{"compound": "Na4SrSI4", "space_group": "Pmmn", "method": "diffusion Monte Carlo on cohesion (with LDA's fixed nodes, against r2SCAN)", "change in cohesive energy on going from DFT to diffusion QMC [eV atom⁻¹]": 0.07}
{"compound": "BrF5", "space_group": "I4", "method": "diffusion Monte Carlo on cohesion (with LDA's fixed nodes, against r2SCAN+rVV10)", "change in cohesive energy on going from DFT to diffusion QMC [eV atom⁻¹]": -0.29}
{"compound": "IO2", "space_group": "P21/c", "method": "diffusion Monte Carlo on cohesion (with LDA's fixed nodes, against r2SCAN+rVV10)", "change in cohesive energy on going from DFT to diffusion QMC [eV atom⁻¹]": -0.41}